We ran HSE06 on r2SCAN+rVV10 geometries on Mg/Hf co-substituted AlN in the layered hexagonal phase, kept flat, with cation-site fractions of 8.33% and 8.33%, respectively (epitaxially strained to the (0001) plane of the wurtzite phase at +3% biaxial strain, single Al₄₀Mg₄Hf₄N₄₈ SQS) (remark: not checked against measurements) and found that its energy above the wurtzite film is 134.7 meV per formula unit.

When layered hexagonal (held flat) GaN with Zn on 16.7% of the cation sites and Zr on 16.7% of the cation sites (clamped to the wurtzite phase's (0001) plane at 0% biaxial strain, one quasi-random Ga32Zn8Zr8N48 cell) is calculated with PBEsol (remark: not checked against measurements), the energy above the wurtzite film is 341.4 meV per formula unit.

We ran r2SCAN on layered hexagonal (held flat) Al0.75Sc0.25N with Zr on 6.25% of the cation sites and compensating vacancies on 2.08% of the cation sites (clamped to the wurtzite phase's (0001) plane at -3% biaxial strain, one quasi-random Al32Sc12Zr3N48 cell) (remark: not checked against measurements) and found that its energy above the wurtzite film is 395.1 meV per formula unit.

We ran r2SCAN on layered hexagonal GaN alloyed with In (16.7% of the cation sublattice), flat layers imposed (epitaxially strained to the (0001) plane of the wurtzite phase at 0% biaxial strain, single Ga₄₀In₈N₄₈ SQS) (remark: not checked against measurements) and found that its energy above the wurtzite film is 542.1 meV per formula unit.

When Zn/Ti co-substituted AlN in the layered hexagonal phase, kept flat, with cation-site fractions of 8.33% and 8.33%, respectively (epitaxially strained to the (0001) plane of the wurtzite phase at +1% biaxial strain, single Al₄₀Zn₄Ti₄N₄₈ SQS) is calculated with r2SCAN+rVV10 (remark: not checked against measurements), the energy above the wurtzite film is 285.9 meV per formula unit.

When layered hexagonal (held flat) AlN with Ca on 16.7% of the cation sites and Hf on 16.7% of the cation sites (clamped to the wurtzite phase's (0001) plane at +1% biaxial strain, one quasi-random Al32Ca8Hf8N48 cell) is calculated with LDA (remark: not checked against measurements), the energy above the wurtzite film is 210.2 meV per formula unit.